Simulation summary

CaPd4Si3 (P4/mmm) by r²SCAN -> energy of formation -0.74 eV per atom
YNi2In2 (P4/nmm) by r²SCAN -> energy of formation -0.32 eV per atom
C₄H₁₀Cl₂N₆O₄Zn (P2₁/c, #14) by r2SCAN+rVV10 -> field gradient Vzz (Zn) -4.32 ×10²¹ V/m², field gradient's asymmetry (Zn) 0.91, quadrupole coupling size (Zn) 12.8 MHz, highest NQR line (Zn) 3.42 MHz, field gradient Vzz (Cl) 3.24 ×10²¹ V/m², field gradient's asymmetry (Cl) 0.52
PdSbAs (P2₁3, #198) by r²SCAN -> field gradient Vzz (Sb) 7.67 ×10²¹ V/m², field gradient's asymmetry (Sb) 0.00, quadrupole coupling size (Sb) 101 MHz, highest NQR line (Sb) 30.2 MHz, field gradient Vzz (As) 3.27 ×10²¹ V/m², field gradient's asymmetry (As) 0.00